* diantimony triselenide (Sb<sub>2</sub>Se<sub>3</sub>) in Pnma, nanosheet, layer number N = 1: DFT (LDA) (remark: doubtful: it includes the strain energy of another functional's geometry) heat of formation -0.1 eV per atom
* Si<sub>5</sub>CGe<sub>4</sub> in R3m: DFT-PBEsol heat of formation 0.2 eV per atom
* titanium monoarsenide (TiAs) in P6<sub>3</sub>/mmc: PET-OMat-S (machine-learned potential) heat of formation -0.9 eV per atom
* In2NAs in P3m1: PET-MAD-S 1.6 (machine-learned potential) heat of formation 0.0 eV per atom
* CuSnO2 in P4mm: PBE+D3 heat of formation -0.7 eV per atom
* Nb3MoCo8 in P-4m2: DFT-r2SCAN (remark: doubtful: it includes the strain energy of another functional's geometry) heat of formation -0.1 eV per atom
* Al<sub>6</sub>In<sub>2</sub>Te<sub>2</sub>Se<sub>3</sub>S<sub>3</sub> in P3m1: DFT (LDA) heat of formation -0.6 eV per atom
* In<sub>3</sub>Se<sub>2</sub>S in Cm: PBE+D3(BJ) heat of formation -0.5 eV per atom
* YSc<sub>2</sub>Al<sub>2</sub>N<sub>5</sub> in R3m: PET-OMAD-S (machine-learned potential) heat of formation -1.6 eV per atom
* ordered In<sub>0.8</sub>Ga<sub>0.2</sub>Sb in Imm2: DFT-r2SCAN heat of formation -0.2 eV per atom
* chalcopyrite AgGaS2 in I-42d: DFT-PBEsol heat of formation -0.5 eV per atom; vs observed: formation enthalpy = -302.8 kJ/mol, or -0.7846 eV/atom (298 K, EMF)
* ordered Ge<sub>0.3</sub>Si<sub>0.7</sub> in Imm2: PET-OMat-S (machine-learned potential) heat of formation 0.0 eV per atom